DFT results

## monoclinic Rb2Hf4Zr2C3O6 [No. 14]
DFT (r2SCAN) results
shear modulus of elasticity: 50 GPa
E-modulus: 130 GPa

## orthorhombic SeO2 [No. 57]
DFT (r2SCAN) results
shear modulus of elasticity: 16 GPa
E-modulus: 38 GPa

## monoclinic Cu3AuO4 [No. 10]
DFT (r2SCAN) results
shear modulus of elasticity: 26 GPa
E-modulus: 74 GPa

## rhombohedral Ga2HfSe2S2 [No. 160]
DFT (r2SCAN) results
shear modulus of elasticity: 17 GPa
E-modulus: 42 GPa

## hexagonal KZr2O2N [No. 187]
DFT (r2SCAN) results
shear modulus of elasticity: 87 GPa
E-modulus: 218 GPa

## tetragonal Ti2FeHg2 [No. 139]
DFT (r2SCAN) results
shear modulus of elasticity: 35 GPa
E-modulus: 96 GPa

## orthorhombic NbRuAs [No. 62]
DFT (r2SCAN) results
shear modulus of elasticity: 93 GPa
E-modulus: 247 GPa

## orthorhombic La8Ni3CoO16 [No. 51]
r²SCAN+U results
shear modulus of elasticity: 50 GPa
E-modulus: 133 GPa

## CsLi2AlO3 [Ama2]
DFT (r2SCAN) results
shear modulus of elasticity: 44 GPa
E-modulus: 110 GPa

## triclinic PbBiVO5 [No. 2]
DFT (r2SCAN) results
shear modulus of elasticity: 23 GPa
E-modulus: 60 GPa

## ThMo2O8 [P21/c]
DFT (r2SCAN) results
shear modulus of elasticity: 22 GPa
E-modulus: 57 GPa

## NaGaSiO4 [P63]
DFT (r2SCAN) results
shear modulus of elasticity: 35 GPa
E-modulus: 87 GPa

## orthorhombic Ba6ZnSnO2 [No. 38]
DFT (r2SCAN) results
shear modulus of elasticity: 15 GPa
E-modulus: 37 GPa

## Zr6CoAl2 [P-62m]
DFT (r2SCAN) results
shear modulus of elasticity: 58 GPa
E-modulus: 148 GPa

## tetragonal Ti9Si12Se2S [No. 119]
DFT (r2SCAN) results
shear modulus of elasticity: 91 GPa
E-modulus: 219 GPa

## PbO2 [P-1]
DFT (r2SCAN) results
shear modulus of elasticity: 36 GPa
E-modulus: 91 GPa

## hexagonal Ni2Si [No. 189]
DFT (r2SCAN) results
shear modulus of elasticity: 78 GPa
E-modulus: 210 GPa
measured: Ni2Si (Pnma): Young's modulus = 160.88 GPa

## tetragonal FeAl3 [No. 136]
DFT (r2SCAN) results
shear modulus of elasticity: 82 GPa
E-modulus: 201 GPa
measured: FeAl3 (C2/m): Young's modulus = 130 GPa

## orthorhombic PtSbAs [No. 61]
r²SCAN+rVV10 results
shear modulus of elasticity: 77 GPa
E-modulus: 194 GPa

## cubic Al2Mo3O12 [No. 230]
r²SCAN+U+rVV10 results
shear modulus of elasticity: 39 GPa
E-modulus: 98 GPa

## rhombohedral MnRh2Ga2Al2 [No. 166]
DFT (r2SCAN) results
shear modulus of elasticity: 61 GPa
E-modulus: 162 GPa

## hexagonal Ra7H12Cl2 [No. 174]
DFT (r2SCAN) results
shear modulus of elasticity: 17 GPa
E-modulus: 43 GPa

## trigonal Li2Ni4O5 [No. 164]
r²SCAN+U+rVV10 results
shear modulus of elasticity: 99 GPa
E-modulus: 250 GPa

## orthorhombic Na3Ca2TaO6 [No. 70]
DFT (r2SCAN) results
shear modulus of elasticity: 60 GPa
E-modulus: 148 GPa